Calculated properties

Cu₃V₄S₈ (Cm) | DFT-r2SCAN (remark: the magnetic order is undecided) | max. atomic moment 1.59 μ_B | net magnetization 0.00 T
Pb₂SiO₄ (P2₁) | DFT-PBE | theoretical bandgap energy 3.23 eV
BeMnSe₂ (I4̄2d) | r2SCAN+rVV10 | max. atomic moment 4.22 μ_B | net magnetization 0.00 T | FM stabilisation energy against the most favourable competing order -107 meV per magnetic atom
PbYCl5 (P-1) | r2SCAN+rVV10 | theoretical bandgap energy 4.38 eV